First-principles data

Ac2Ni2Br (R-3m) was studied in r2SCAN+rVV10, where its lightness (L*) equals 72, its CIELAB red-green coordinate a* equals 0.00, its colour coordinate b* equals 5 and its CIELAB chroma C* equals 5.